First-principles data

| crystal | symmetry | system | functional | remark | highest optical phonon frequency at Γ [cm^-1] |
|---|---|---|---|---|---|
| TiNb2Al9 | Fmmm | at 10 GPa | DFT-HSE06 | without LO-TO splitting | 426 |
| Ga2Se2S | Cm | -4.5% biaxial strain parallel to (100), zero out-of-plane strain | r²SCAN+D3(BJ) | without LO-TO splitting | 374 |
| HfVW2 | F-43m | - | DFT-PBEsol | without LO-TO splitting | 234 |
| cadmoselite (CdSe) | - | +2% biaxial strain parallel to (10-10), zero out-of-plane strain | HSEsol | without LO-TO splitting | 177 |
| Zr2AuGa | I4/mmm | - | PET-OMat-S (machine-learned potential) | without LO-TO splitting | 206 |
| OsRuFe2P8 | C2/m | - | SevenNet-0+D3(BJ) (machine-learned potential) | without LO-TO splitting | 426 |
| RhAg4 | I4/m | -1.2% [001] uniaxial strain | DFT-PBEsol | without LO-TO splitting | 181 |
| Al2B3P4Sb | R3m | - | SOGGA | without LO-TO splitting | 764 |
| L12 CrPt3 | Pm-3m | +1.5% biaxial strain in the (001) plane, other dimensions held | DFT-r2SCAN | without LO-TO splitting | 197 |
| La2Ag3AuSi4 | C222 | - | PET-MAD-S 1.6 (machine-learned potential) | without LO-TO splitting | 391 |
| Na2MnSnI6 | R3 | - | HISS | without LO-TO splitting | 146 |
| Cu6Al2B | Fm-3m | - | PET-MAD-S 1.6 (machine-learned potential) | without LO-TO splitting | 659 |